Calculated properties

GGA-PBE run on RhCo (space group R-3m, no. 166), (10-10) slab, thickness t = 4.6 Å finished: magnetic moment = 1.40 Bohr magnetons per atom